DFT results

crystal  symmetry  system  functional  remark  result  observed
alpha-Bi2SeO5  Aem2  +1.6% uniaxial strain along [001], other dimensions held  rVV10  -  calculated minimum direct band gap 2.775 eV  -
TaNiSi  F4̄3m, No. 216  (001) in-plane biaxial strain of -2%  DFT-LDA  -  average DOS within approximately ±0.2 eV of the Fermi level 0.711 states/eV per atom; avg. Fermi velocity vF 3.942 10⁵ m/s; energy difference ΔE with respect to the unstrained lattice 12.01 meV per atom; average of the two in-plane principal stresses (tension taken as positive) -6.812 GPa  -
Mg₂NbPd₃  P4/mmm, No. 123  -  DFT (PBEsol)  -  average DOS within approximately ±0.2 eV of the Fermi level 0.450 states/eV per atom; Voigt–Reuss–Hill shear modulus 62.74 GPa; E_Hill 162.6 GPa; C11 232.8 GPa; C12 71.18 GPa; C13 105.2 GPa  -
cubic perovskite BaSnO₃  -  -  r2SCAN meta-GGA  -  mass density 7.159 g cm⁻³; average nearest-neighbour interatomic distance 2.237 Å; a 4.131 Å; ⟨dNN⟩ (Sn site, 6-fold coordination) 2.066 Å  density 7.232 g/cm³ (perovskite type, X-ray cell volume), a = 4.116 Å (cubic)
MgSnS3  R-3  -  rVV10  -  min. optical phonon freq. at Γ (imag. as negative) 75.67 cm⁻¹  -
Fe₂Pd₄CuPt  Cmmm, No. 65  at a pressure of 16 GPa  r2SCAN meta-GGA  -  magnetization M 0.99 μB/atom  -
L12 TiIr₃  -  (001) in-plane biaxial strain of +2%  DFT (PBEsol)  -  average DOS within approximately ±0.2 eV of the Fermi level 0.672 states/eV per atom; avg. Fermi velocity vF 4.908 10⁵ m/s; energy difference ΔE with respect to the unstrained lattice 15.59 meV per atom; average of the two in-plane principal stresses (tension taken as positive) 9.021 GPa  -
BaMnFeP₂  I4̄m2, No. 119  -  rev-vdW-DF2  doubtful  magnetization M 0.21 μB/atom  -